[r2SCAN meta-GGA] ScHfNi2 (Amm2): volume per atom = 16.1 Å3/atom
[r2SCAN meta-GGA] hexagonal Cu4Sc3Sn2 (P-62m, hexagonal): real part of the relative permittivity at 633 nm = -0.05, optical dielectric constant (imaginary part, 633 nm) = 20
[r2SCAN+rVV10 shifted to the HSE06 gap] Mo2Se3S (P3m1): calculated offset of the absorption onset above the band gap = 0.65 eV, lowest photon energy with direct absorption coefficient α_dir ≥ 10 μm⁻¹ = 1.99 eV, α_dir(589 nm) = 14 per μm, limiting efficiency of a 0.5-micrometre-thick solar cell based on the direct absorption spectrum = 16.6 %
[r2SCAN meta-GGA] monoclinic BaCa5Sr12 (C2/m, monoclinic): 5p-projected electron count per Ba site in the occupied bands = 6.0, Ba 5p-band center vs. EF (occupied states) = -14.59 eV